First-principles data

cobalt aluminide in Pm-3m, #221, interstitial S diffusion by r2SCAN+rVV10 on rescaled r2SCAN geometries (remark: not checked against measurements; run without spin, though r2SCAN would give the crystal moments; the small cell strains the interstitial, raising its energy; the small cell strains the saddle, raising its energy) -> 3D migration energy barrier E_m without zero-point correction 0.58 eV, E_m for 3D diffusion (incl. r2SCAN ZPE) 0.56 eV
metallic rhodium in Fm-3m, #225, interstitial Ar diffusion by RPBE on rescaled r2SCAN geometries (remark: not checked against measurements; the small cell strains the interstitial, raising its energy; the small cell strains the saddle, raising its energy) -> 3D migration energy barrier E_m without zero-point correction 0.51 eV, E_m for 3D diffusion (incl. r2SCAN ZPE) 0.49 eV